According to r²SCAN+rVV10, InIrS3 (space group #141) (temperature: 300) has a lattice contribution to the thermal conductivity at room temperature, maximized over direction (Boltzmann equation, r2SCAN functional) of 9.09 W/mK, a κL (avg., isotopically pure, 300 K, r2SCAN-BTE) of 8.08 W/mK, a τ_4ph⁻¹/τ_tot⁻¹ for heat-carrying modes (r2SCAN-BTE, T = 300 K) of 5.1 %, a Λ50 at room temperature (phonon BTE, r2SCAN) of 195.1 nm, a r2SCAN phonon thermal conductivity in the a direction at room temperature from Boltzmann transport theory of 9.09 W/mK and a lattice thermal cond. κ_latt ∥ b (T = 300 K, r2SCAN, Boltzmann eq.) of 9.09 W/mK.
According to DFT (r2SCAN), Na4WO5 (space group #14) (temperature: 300) has a lattice contribution to the thermal conductivity at room temperature, maximized over direction (Boltzmann equation, r2SCAN functional) of 2.99 W/mK, a κL (avg., isotopically pure, 300 K, r2SCAN-BTE) of 2.65 W/mK, a τ_4ph⁻¹/τ_tot⁻¹ for heat-carrying modes (r2SCAN-BTE, T = 300 K) of 8.5 %, a Λ50 at room temperature (phonon BTE, r2SCAN) of 34.9 nm, a r2SCAN phonon thermal conductivity in the a direction at room temperature from Boltzmann transport theory of 2.30 W/mK and a lattice thermal cond. κ_latt ∥ b (T = 300 K, r2SCAN, Boltzmann eq.) of 2.99 W/mK.
At the r²SCAN+rVV10 level, Al2W3(PO4)2S6 (space group P321) (temperature: 300) shows a lattice contribution to the thermal conductivity at room temperature, maximized over direction (Boltzmann equation, r2SCAN functional) of 31.52 W/mK, a κL (avg., isotopically pure, 300 K, r2SCAN-BTE) of 22.12 W/mK, a τ_4ph⁻¹/τ_tot⁻¹ for heat-carrying modes (r2SCAN-BTE, T = 300 K) of 18.7 %, a Λ50 at room temperature (phonon BTE, r2SCAN) of 144.1 nm, a r2SCAN phonon thermal conductivity in the a direction at room temperature from Boltzmann transport theory of 31.52 W/mK and a lattice thermal cond. κ_latt ∥ b (T = 300 K, r2SCAN, Boltzmann eq.) of 31.52 W/mK.
At the r²SCAN+rVV10 level, Tl2Sn2TeS4 (space group C2/c) (temperature: 300) shows a lattice contribution to the thermal conductivity at room temperature, maximized over direction (Boltzmann equation, r2SCAN functional) of 0.68 W/mK, a κL (avg., isotopically pure, 300 K, r2SCAN-BTE) of 0.60 W/mK, a τ_4ph⁻¹/τ_tot⁻¹ for heat-carrying modes (r2SCAN-BTE, T = 300 K) of 20.5 %, a Λ50 at room temperature (phonon BTE, r2SCAN) of 18.9 nm, a r2SCAN phonon thermal conductivity in the a direction at room temperature from Boltzmann transport theory of 0.67 W/mK and a lattice thermal cond. κ_latt ∥ b (T = 300 K, r2SCAN, Boltzmann eq.) of 0.52 W/mK.
According to r²SCAN+rVV10, Cs5SnAs2P (space group Pnma) has a lattice contribution to the thermal conductivity at room temperature, maximized over direction (Boltzmann equation, r2SCAN functional) of 0.31 W/mK.
At the DFT (r2SCAN) level, BeTa2SiO8 (space group I-4m2) (temperature: 300) shows a lattice contribution to the thermal conductivity at room temperature, maximized over direction (Boltzmann equation, r2SCAN functional) of 14.38 W/mK, a κL (avg., isotopically pure, 300 K, r2SCAN-BTE) of 13.85 W/mK, a τ_4ph⁻¹/τ_tot⁻¹ for heat-carrying modes (r2SCAN-BTE, T = 300 K) of 4.2 %, a Λ50 at room temperature (phonon BTE, r2SCAN) of 57.8 nm, a r2SCAN phonon thermal conductivity in the a direction at room temperature from Boltzmann transport theory of 14.38 W/mK and a lattice thermal cond. κ_latt ∥ b (T = 300 K, r2SCAN, Boltzmann eq.) of 14.38 W/mK.
According to r²SCAN+rVV10, Be4VS5 (space group #156) (temperature: 300, grain: 20) (remark: without scattering by spins) has a lattice contribution to the thermal conductivity at room temperature, maximized over direction (Boltzmann equation, r2SCAN functional) of 24.92 W/mK, a κL (avg., isotopically pure, 300 K, r2SCAN-BTE) of 19.17 W/mK, a r2SCAN phonon thermal conductivity in the a direction at room temperature from Boltzmann transport theory of 24.92 W/mK, a lattice thermal cond. κ_latt ∥ b (T = 300 K, r2SCAN, Boltzmann eq.) of 24.92 W/mK and a c-axis κ_lat at room temperature from first-principles Boltzmann transport (r²SCAN) of 6.22 W/mK.
According to DFT (r2SCAN), Cs2CuNbTe4 (space group #70) (temperature: 300) has a lattice contribution to the thermal conductivity at room temperature, maximized over direction (Boltzmann equation, r2SCAN functional) of 0.75 W/mK, a κL (avg., isotopically pure, 300 K, r2SCAN-BTE) of 0.41 W/mK, a τ_4ph⁻¹/τ_tot⁻¹ for heat-carrying modes (r2SCAN-BTE, T = 300 K) of 17.0 %, a Λ50 at room temperature (phonon BTE, r2SCAN) of 7.4 nm, a r2SCAN phonon thermal conductivity in the a direction at room temperature from Boltzmann transport theory of 0.75 W/mK and a lattice thermal cond. κ_latt ∥ b (T = 300 K, r2SCAN, Boltzmann eq.) of 0.30 W/mK.